First-principles data

Calculations on orthorhombic Al2O2Se (Cmc2_1, No. 36) with r2SCAN+rVV10 yield an ω_max(Γ) without LO-TO splitting of 729 cm-1, a frequency of the most intense Raman mode in the 120–400 cm⁻¹ range of 160 cm-1, a Raman scattering efficiency of the strongest peak in the 120–400 cm⁻¹ range of 343.5 10⁻⁹ per cm and steradian, a differential Raman cross-section per unit volume summed over all non-LO lines between 120 and 400 cm⁻¹ of 733.7 10⁻⁹ per cm and steradian and a peak area of the strongest Raman mode in the 120–400 cm⁻¹ region normalized to the area of the entire spectrum of 39 %.